DFT results

crystal & symmetry & system & functional & result \\
\hline
Fe3Ir13 & Amm2 & (111) surface & RPBE & adsorption energy of H by RPBE -0.44 eV; adsorption energy of O by RPBE 0.13 eV; adsorption energy of H less that of O by RPBE -0.57 eV \\
(211)-oriented HfZr2Ge2 surface & P4/mbm & - & RPBE & adsorption energy of H by RPBE -1.12 eV; adsorption energy of OH by RPBE -2.164 eV; adsorption energy of H less that of OH by RPBE 1.04 eV \\
(10-12)-oriented Sc2HfN3 surface & P-3m1 & - & RPBE & adsorption energy of H by RPBE -0.05 eV; adsorption energy of N by RPBE 0.94 eV; adsorption energy of H less that of N by RPBE -0.99 eV \\
Pd5TlAs & P4/mmm & (110) surface, slab: large & RPBE & adsorption energy of H by RPBE -0.34 eV; adsorption energy of S by RPBE -1.808 eV; adsorption energy of H less that of S by RPBE 1.47 eV \\